Simulation summary

We ran r2SCAN meta-GGA on an In atom (bonded to 6 O; to 5 O without the defect; 3.97 Å from the defect) at interstitial H (charge +1; as a hydroxyl; nearest metals In at 2.5 Å, In at 2.6 Å, In at 2.8 Å, Ga at 2.8 Å and In at 3.1 Å) in amorphous In-Ga-O with In:Ga = 2:1 (remark: not checked against measurements; a learned potential made the glass; without the cell's charged background, about 0.2 eV higher per unit of positive charge; with the core hole its sign may differ) and found that its initial-state In 1s binding-energy shift (relative to its element's mean in the defect-free film) is 0.45 eV and its initial-state In 1s binding-energy shift (relative to the same atom without the defect) is 0.11 eV.
When an In atom (neighbours O at 2.03, 2.07, 2.15, 2.21 and 2.33 Å; nearest metal In at 3.10 Å; 2.47 Å from the defect) at an O vacancy (charge +2; the missing O was bonded to 3 In; nearest metals In at 1.9 Å, In at 2.2 Å, In at 2.5 Å, In at 3.0 Å and In at 3.2 Å) in amorphous In-Zn oxide (In:Zn = 2:1) is calculated with r2SCAN meta-GGA (remark: not checked against measurements; a learned potential made the glass; without the cell's charged background, about 0.2 eV higher per unit of positive charge; with the core hole its sign may differ), the initial-state In 1s binding-energy shift (relative to its element's mean in the defect-free film) is 0.25 eV and the initial-state In 1s binding-energy shift (relative to the same atom without the defect) is 0.38 eV.